DFT (PBE) run on 2H-WSSe (space group P63mc), sheet, 1 layer (remark: doubtful) finished: valence band maximum below the vacuum level = 5.0 eV
DFT (PBEsol) run on B₂NP (space group No. 156), neutral B vacancy defect (Vac_B) (3-fold site), supercell size: 36 atoms, reference: pure elements (remark: doubtful) finished: E_form = 0.2 eV
DFT (PBE) run on CGe₃Si₄ (space group No. 215), Si-site Al (Al_Si), 1 of 16 replaced finished: lattice parameter a = 5.293 angstrom, average nearest-neighbor distance at the doped site = 2.080 angstrom, ΔV_atom/V_atom = 0.544 %
RPBE run on CoMnTi₂ (space group No. 225), neutral Mn antisite on the Co site (Mn_Co), supercell size: 32 atoms, reference: pure elements (remark: doubtful: it includes the strain energy of another functional's geometry) finished: E_form = 0.3 eV